Calculated properties

compound; symmetry; functional; formation energy from the elements [eV/atom]
LuIn2Al; P4/mmm; optB88-vdW; -0.29